NbWS3Se in P3m1
functional: DFT (PBEsol)
remark: doubtful: it includes the strain energy of another functional's geometry
formation energy per atom: -0.95 eV per atom

MoAl12 in Im-3
functional: PET-OMat-S (machine-learned potential)
formation energy per atom: -0.13 eV per atom

Sr2NiO3Cl in P4/nmm
functional: DFT (PBEsol)
formation energy per atom: -2.13 eV per atom

Ag2AuIn4 in C2/m
functional: HSE06 hybrid DFT
remark: doubtful: it includes the strain energy of another functional's geometry
formation energy per atom: -0.07 eV per atom

Tl2PdF3Br in Amm2
functional: DFT (PBEsol)
formation energy per atom: -1.31 eV per atom

NbSi2 in P6/mmm
functional: r2SCAN meta-GGA
formation energy per atom: -0.03 eV per atom
expt.: NbSi2 (P6222): formation enthalpy -138 kJ/mol, or -0.477 eV/atom (298 K)

Rb2Cd2PAs in P3m1
functional: DFT (PBEsol)
formation energy per atom: -0.27 eV per atom

Ba2Ca2LiZn in Amm2
functional: DFT (PBEsol)
formation energy per atom: -0.04 eV per atom

alpha-NaFeO2
functional: r2SCAN meta-GGA
remark: not the ground state
formation energy per atom: -1.77 eV per atom
expt.: formation enthalpy -698 kJ/mol (trigonal, 298 K)

La2NiAgGe4 in Amm2
functional: DFT (PBEsol)
formation energy per atom: -0.69 eV per atom

CuAgAl2Te4 in Aem2
functional: PET-MAD-S 1.6 (machine-learned potential)
formation energy per atom: -0.40 eV per atom

CaO4 in C2/c
functional: OFR2
remark: doubtful: it includes the strain energy of another functional's geometry
formation energy per atom: -1.10 eV per atom

KAgCl3 in R-3c
functional: DFT (PBEsol)
formation energy per atom: -1.09 eV per atom

Ba2MoAgO6 in C2/m
functional: SCAN
remark: doubtful: it includes the strain energy of another functional's geometry
formation energy per atom: -2.32 eV per atom

TiVWCo9 in R3m
functional: PET-OMat-S (machine-learned potential)
formation energy per atom: -0.18 eV per atom

Na2CaGe in Fm-3m
functional: r2SCAN meta-GGA
formation energy per atom: -0.15 eV per atom

Si2S3 in P-31m
functional: HSE06 hybrid DFT
remark: doubtful: it includes the strain energy of another functional's geometry
formation energy per atom: -0.29 eV per atom

TaMoCo10 in R-3
functional: DFT (PBEsol)
formation energy per atom: 0.00 eV per atom

Sc3SnO2 in P6_3/mmc
functional: SevenNet-l3i5 (machine-learned potential)
formation energy per atom: -2.03 eV per atom

HfZr2VTe8 in C2/m
functional: rev-vdW-DF2
formation energy per atom: -0.71 eV per atom

CuAlSSe in P1, P1 configuration, 58% heteroatomic pairs
functional: AM05
remark: doubtful: it includes the strain energy of another functional's geometry
formation energy per atom: -0.65 eV per atom

SnPt2SSe5 in Cm
functional: r2SCAN+D3(BJ)
formation energy per atom: -0.48 eV per atom

Co5Ni3Pd2 in Amm2
functional: DFT (PBEsol)
formation energy per atom: 0.06 eV per atom

AgAlHBr3 in P1
functional: r2SCAN meta-GGA
formation energy per atom: -0.83 eV per atom